Relaxed structures from a DFT study of the aqueous cleavage of the Ge-O bond of GeCl2(OH)-OGeH3 (a cluster model of GeO2) by HF with H3O⁺; 3 further explicit waters, its parts already together

They can include metastable forms and fragments. Learned potentials proposed many of the starting structures.

The products' complex (2 Cl, 1 F, 2 Ge, 14 H and 6 O atoms, charge +1, singlet), relaxed in B3LYP-D4 in a continuum of water:
25
pbc="F F F"
O -0.758 -1.459 -1.117
Ge -0.378 -0.164 -2.281
Cl -1.207 -0.255 -4.288
Cl 1.651 -0.983 -2.7
O 0.588 0.625 1.029
Ge 1.757 2.1 0.93
F 0.267 1.443 -1.889
O -2.188 0.665 -1.663
O 0.795 -3.222 0.345
O -1.999 1.144 0.94
O 1.151 -1.442 2.32
H -1.665 -1.418 -0.771
H 2.779 1.665 -0.117
H 2.321 2.225 2.347
H 0.819 3.228 0.511
H -2.185 0.91 -0.688
H -2.224 2.041 1.24
H 2.068 -1.435 2.639
H -2.475 1.458 -2.149
H 1.105 -2.164 1.632
H -0.397 0.814 1.062
H 0.293 -2.636 -0.265
H -2.555 0.546 1.468
H 0.839 -0.221 1.601
H 1.599 -3.464 -0.14

The reactants' complex (2 Cl, 1 F, 2 Ge, 14 H and 6 O atoms, charge +1, singlet), relaxed in B3LYP-D4 in a continuum of water:
25
pbc="F F F"
O 1.21 0.436 1.306
Ge 1.194 -1.324 1.259
Cl 3.194 -2.115 1.461
Cl 0.055 -1.943 2.976
O 0.47 -1.905 -0.233
Ge 0.205 -3.624 -0.901
F -0.189 3.781 0.121
O -0.418 0.05 -1.726
O -1.04 1.965 1.528
O 1.362 1.814 -1.024
O -2.503 0.845 -0.53
H 1.438 0.87 0.44
H -0.575 -4.371 0.185
H 1.607 -4.189 -1.15
H -0.595 -3.333 -2.17
H -0.563 3.083 0.736
H -1.3 0.36 -1.264
H -0.09 -0.745 -1.196
H 0.271 0.776 -1.561
H -1.328 2.198 2.425
H -0.271 1.347 1.619
H 0.944 2.664 -0.769
H 2.132 2.028 -1.574
H -3.075 0.108 -0.261
H -2.138 1.221 0.305

An intermediate (2 Cl, 1 F, 2 Ge, 14 H and 6 O atoms, charge +1, singlet), relaxed in B3LYP-D4 in a continuum of water:
25
pbc="F F F"
O 1.324 -1.276 0.303
Ge 1.647 -0.583 -1.552
Cl 3.597 0.116 -0.858
Cl 1.437 -2.644 -2.245
O 0.207 0.456 -1.388
Ge -0.661 1.319 -2.783
F 1.972 0.008 -3.254
O -2.532 0.035 1.594
O -0.453 1.416 0.872
O 1.574 0.557 2.29
O -1.079 -2.143 0.623
H -1.653 -1.443 1.009
H 0.254 2.446 -3.269
H -0.957 0.255 -3.843
H -1.918 1.831 -2.069
H 1.508 -0.633 1.038
H -2.746 0.065 2.542
H 1.42 0.24 3.196
H -3.356 0.263 1.133
H -0.182 1.013 -0.041
H 0.292 1.178 1.507
H 2.365 1.12 2.335
H -1.288 0.926 1.18
H 0.371 -1.622 0.451
H -1.143 -2.897 1.229
